First-principles data

formula & case & method & centre-to-ligand Sn–C distance [Å] & θ$_{min}$(C–Sn–C) [degrees] & ∠(C–Sn–C)_max [degrees] \\
\hline
gaseous Sn(vinyl)4 & name: tetravinyltin & ωB97X-D3(BJ) & 2.119 & 108 & 112 \\